Crystal  Method  Remark  Result
SiI3OC(CH3)(CHC(CH3)(O)) adsorbed on Si-terminated MnP-type RhSi(011) (axes b < a < c)  rev-vdW-DF2  a lower, chelated state may have been missed  O-Si bond length of the adsorbed species 1.61 Å; longest Si-I bond length in the adsorbate 2.53 Å
SiH3OC(CH3)(CHC(CH3)(O)) on Mo(110)  rev-vdW-DF2  a lower, chelated state may have been missed; some starts fell apart, so it may be short-lived  O-Si bond length of the adsorbed species 1.69 Å; longest Si-H bond length in the adsorbate 1.76 Å
SiI2OC(CH3)(CHC(CH3)(O)) adsorbed on the Si termination of PtSi(011) (unit cell with b < a < c)  rev-vdW-DF2  -  O-Si bond length of the adsorbed species 1.64 Å; longest Si-I bond length in the adsorbate 2.86 Å
Si(CH3)2(OCH(CH2N(CH3)2)(CH3)) adsorbed on Cu(111)  rev-vdW-DF2  -  O-Si bond length of the adsorbed species 1.73 Å; longest Si-C bond length in the adsorbate 1.90 Å
SiH2OC(CH3)(CHC(CH3)(O)) on Ru(0001)  rev-vdW-DF2  -  O-Si bond length of the adsorbed species 1.75 Å; longest Si-H bond length in the adsorbate 1.79 Å
SiH2OC(CH3)(CHC(CH3)(O)) on NiSi(111) terminated by both Ni and Si  rev-vdW-DF2  -  O-Si bond length of the adsorbed species 1.69 Å; longest Si-H bond length in the adsorbate 1.51 Å